Calculated properties

Q: What does r2SCAN give for La_Zr–W_Hf in ordered Hf0.5Zr0.5O2 in Pc (polar orthorhombic, layer-by-layer Hf/Zr ordering on (001), defect charge +1) (remark: such values missed their lab check)?
A: The initial-state ΔBE(O 1s) vs. defect-free crystal (single atom at r = 3.9 Å from defect center) is -0.15 eV and the initial-state ΔBE(O 1s) vs. defect-free crystal (single atom at r = 4.2 Å from defect center) is -0.09 eV.

Task: estimate the r2SCAN result for Ca_Hf–W_Hf in monoclinic hafnium oxide (in the q = 0 charge state) (remark: such values missed their lab check).
Answer: initial-state ΔBE(O 1s) vs. defect-free crystal (single atom at r = 1.2 Å from defect center) 0.59 eV, initial-state ΔBE(O 1s) vs. defect-free crystal (single atom at r = 1.4 Å from defect center) 1.14 eV, initial-state ΔBE(O 1s) vs. defect-free crystal (single atom at r = 2.4 Å from defect center) 1.25 eV, initial-state ΔBE(O 1s) vs. defect-free crystal (single atom at r = 2.6 Å from defect center) -0.70 eV, initial-state O 1s BE shift vs. pristine bulk (one atom at 2.7 Å from the defect center, lower-valued of 2 distinct environments there) -0.29 eV and initial-state ΔEB(O 1s) w.r.t. perfect crystal (one atom at r = 2.7 Å from defect center, higher-valued of 2 site types at this r) 0.15 eV

Q: What does r2SCAN give for Ga_Zr–Ge_Zr in monoclinic zirconia in P21/c (in the q = -3 charge state) (remark: such values missed their lab check)?
A: The initial-state ΔBE(O 1s) vs. defect-free crystal (single atom at r = 1.3 Å from defect center) is -0.93 eV, the initial-state ΔBE(O 1s) vs. defect-free crystal (single atom at r = 2.0 Å from defect center) is -0.50 eV, the initial-state ΔBE(O 1s) vs. defect-free crystal (single atom at r = 2.3 Å from defect center) is -0.33 eV, the initial-state ΔBE(O 1s) vs. defect-free crystal (single atom at r = 2.4 Å from defect center) is -0.37 eV, the initial-state ΔBE(O 1s) vs. defect-free crystal (single atom at r = 2.9 Å from defect center) is -0.68 eV and the initial-state O 1s BE shift vs. pristine bulk (one atom at 3.1 Å from the defect center, lower-valued of 2 distinct environments there) is -0.99 eV.